AsCa2Cs2P (#99) | LAK | hole mass (harmonic mean over directions): 1.318 m_e
N (C2/m) | rev-vdW-DF2 (remark: doubtful) | hole mass (harmonic mean over directions): 6.124 m_e
AlCu2InO4 (#10), (100) in-plane biaxial strain of -1% | r2SCAN+D4 | hole mass (harmonic mean over directions): 1.166 m_e
In6OS2Se6 (#44) | HLE16 (remark: doubtful) | hole mass (harmonic mean over directions): 3.494 m_e